Formula, Symmetry, Case, Functional, r2SCAN ω_ln for hole doping of 0.05 per atom [meV]
tetragonal Li2HgSiSe4, "I-42m, no. 121", "carriers: holes, per-atom: 0.05", r2SCAN meta-GGA, 9.4